First-principles data

DFT-r2SCAN run on (20-1) grossite CaAl4O7 surface, terminated by Al over 2 O finished: change in distance of the outermost Al atoms from the slab midplane on relaxation = -0.39 Å
DFT-r2SCAN run on (011) monoclinic Y2IrO6 surface (space group #14), terminated by O over Y, O and O finished: lowest empty surface level below the bottom of the conduction band = 0.17 eV, mean tensile surface stress (τ11 + τ22)/2 = -0.3 N/m
DFT-HSE06 run on (11-20) rhombohedral TiNb3O6 surface (space group #148), terminated by O over O (out of NbO2), NbO (out of NbO2) and NbO, from the bulk band edges finished: ionization potential = 5.64 eV
r2SCAN+rVV10 with HSE06 band edges run on MgCd4Te5 (space group I-4m2), interstitial H, in the growth that favours it most finished: formation energy with the Fermi level at midgap = 1.90 eV
DD-RSH-CAM run on chalcopyrite CuAlSe2, Si_Al (remark: further charges may be stable) finished: (-1/+1) CTL above the VBM = 2.34 eV, (-1/+1) CTL below the CBM = 0.70 eV
DFT-r2SCAN run on (010) monoclinic HfZrO surface (space group #14), terminated by half a plane of O over HfZr finished: surface energy per unit area = 1.92 J/m2
r2SCAN with HSE06 band edges run on Cu2HgGeSeS3 (space group Cm) finished: p-type pinning level above the valence band edge = 0.16 eV, n-type pinning energy below the conduction band minimum = 0.15 eV
DFT-r2SCAN run on 2H-AlN, Hf_Al-V_N pair (remark: Hf_Al–v_N(+4) may not be converged; at or just beyond a band edge in HSE06) finished: (+3/+4) CTL above the VBM = -0.71 eV